Calculated properties

The (11-20) surface of Zr3N2 (space group R-3c) was studied in r²SCAN, where its surface energy equals 2.36 J/m2.

Within r²SCAN, titanium dioxide-II(2 2 1) is found to have a surface energy of 1.18 J/m2. Measurements on TiO2 (rutile, P42/mnm) find a mean surface energy of 2.2 J/m² (surface enthalpy).

Within r2SCAN+rVV10, InAlAs<sub>2</sub>(01-18) (space group #160) is found to have a surface energy of 0.80 J/m2.

Within r²SCAN, the (110) surface of TaNS (space group P213) is found to have a surface energy of 1.03 J/m2.

Within r²SCAN, the (100) surface of AgIr3O8 (space group Cmmm) is found to have a surface energy of 0.99 J/m2.

Cu<sub>11</sub>Zn<sub>3</sub>GeS<sub>15</sub>(1 1 0) (space group #8) was studied in r²SCAN, where its surface energy equals 0.58 J/m2.

Within r²SCAN, the (110) surface of SiB3 (space group Imma) is found to have a surface energy of 2.04 J/m2.

The (101) surface of OF2 (space group Aea2) was studied in r2SCAN+rVV10, where its surface energy equals 0.09 J/m2.